ZnNaSi₃ (I4mm, no. 107) was studied in DFT (r2SCAN), where its volumetric mass density equals 3.22 g/cm^3, its atomisation energy per atom equals 3.21 eV per atom and its D(EF) equals 0.18 per eV per atom.
Within DFT-PBE, CaThAs2S2 (Pm) is found to have a volumetric mass density of 5.87 g/cm^3, an E_hull (compound itself excluded from the hull) of 23 meV/atom and an atomisation energy per atom of 4.86 eV per atom.